Within r²SCAN, the nearest metal to an H on metal at an O vacancy holding two H (charge 0) in low-density non-crystalline InGaZnO₄ (mass density 4.75 g/cm³) (remark: such values missed their lab check; a learned potential made the glass) is found to have a size of the quadrupole coupling C_Q of ⁶⁷Zn (mean over 5 sites where that is Zn) of 19.6 MHz, a size of the quadrupole coupling C_Q of ⁶⁷Zn (lowest of 5 sites where that is Zn) of 8.5 MHz, a size of the quadrupole coupling C_Q of ⁶⁷Zn (highest of 5 sites where that is Zn) of 29.7 MHz, a scatter (1σ) of the size of the quadrupole coupling C_Q of ⁶⁷Zn (over 5 sites where that is Zn) of 8.4 MHz, a size of the quadrupole coupling C_Q of ⁷¹Ga (mean over 6 sites where that is Ga) of 23.4 MHz and a size of the quadrupole coupling C_Q of ⁷¹Ga (lowest of 6 sites where that is Ga) of 10.6 MHz.